Calculated properties

Crystal & Space group & Case & Method & Remark & Product ρλ of resistivity and mean free path (constant mean free path, along a) [×10⁻¹⁶ Ω m²] & Product ρλ of resistivity and mean free path (constant mean free path, along c) [×10⁻¹⁶ Ω m²] & Product ρλ of resistivity and mean free path (constant mean free path, from the conductivity's mean over directions) [×10⁻¹⁶ Ω m²] \\
\hline
delta-WC & - & r²SCAN geometry & LAK & - & 36.3 & 36.8 & 36.5 \\
ScHCl & R-3m & r2SCAN structure & DFT-r2SCAN & without dispersion, so weakly bound layers or chains may lie too far apart & 49.5 & 9570 & 74.1 \\